Crystal & Space group & Case & Functional & Remark & Result & lab value \\
\hline
(11$\bar{2}$0) PdBi surface & P6$_{3}$/mmc & 6.5 Å film & WC & doubtful: it includes the strain energy of another functional's geometry & surface energy per unit area 0.98 J m-2 & - \\
Mg2SnBr6 & C2/m & - & TPSS & doubtful: it includes the strain energy of another functional's geometry & ΔH$_{f}$ -1.36 eV/atom & - \\
ScGaN2 & Pmc21 & (010) surface, 11.8 Å film & PBEsol & - & average nearest-neighbour interatomic distance 1.976 Å; slab thickness between the outermost nuclei 9.690 Å; shortest interatomic distance 1.942 Å & - \\
SrSbSe$_{2}$F & P4/nmm & - & HSE06@PBE & doubtful: the gap is so narrow that the bands may be crossed or inverted & computed E$_{g}$ 0.09 eV & - \\
(0001) quartz-type germanium dioxide surface & - & 7.7 Å film & PBE & - & electron affinity χ 5.60 eV & - \\
bismuth telluride & R$\bar{3}$m & freestanding sheet, 1 layer & PBE+D3(BJ) & - & average nearest-neighbour interatomic distance 3.093 Å; thickness d from the bottommost to the topmost atom 7.578 Å; a-axis length 4.346 Å & - \\
ordered Na$_{0.5}$Li$_{0.5}$NbBr$_{6}$ & Pc & freestanding sheet, 2 layers & PBE+D3(BJ) & - & cleavage energy 0.27 J m-2 & - \\
(100) FeLaSi surface & P4/nmm & 12.1 Å film & PET-OMat-S (machine-learned potential) & - & surface energy per unit area 1.21 J m-2 & - \\
MgGeN2 & P3m1 & (11-20) surface, 9.6 Å film & SCAN & doubtful: it includes the strain energy of another functional's geometry & surface energy per unit area 1.27 J m-2 & - \\
(001) CdFeNa$_{2}$As$_{2}$ surface & P$\bar{4}$m2 & 21.6 Å film & SevenNet-0 (machine-learned potential) & - & surface energy per unit area 0.15 J m-2 & - \\
Al$_{3}$Co & R$\bar{3}$m & - & LDA & - & average DOS within approximately ±0.2 eV of the Fermi level 0.547 states/eV per atom; mean Fermi speed 4.750 10⁵ m/s; spin polarisation of the electronic states near the Fermi level -15.36 %; maximum spin magnetic moment on a single atom 0.416 Bohr magnetons & - \\
diamond cubic silicon & - & - & PBEsol & - & a-axis length 5.436 Å; density 2.323 g/cm3; average nearest-neighbour interatomic distance 2.354 Å; minimum interatomic distance excluding H atoms 2.354 Å & a = 5.43 Å (diamond, 300 K), density = 2.33 g/cm³ (diamond type) \\
WMoS2Te2 & Cm & sheet, 2 layers & HSE06@PBE & - & computed lowest direct bandgap 1.467 eV & - \\
ZrWSb$_{2}$Cl$_{2}$ & P$\bar{6}$m2 & neutral W-on-Sb antisite defect (W$_{Sb}$), 24-atom cell & vdW-DF2 & - & average DOS within approximately ±0.4 eV of the Fermi level 0.293 states/eV per atom & - \\
η2-AlCu & C2/m & (100) surface, 6.0 Å film & WC & doubtful: it includes the strain energy of another functional's geometry & surface energy per unit area 1.76 J m-2 & - \\
Ga2Al3P3As2 & Imm2 & (100) surface, 7.9 Å film & PBE0@PBE & - & computed E$_{g}$ 2.63 eV & - \\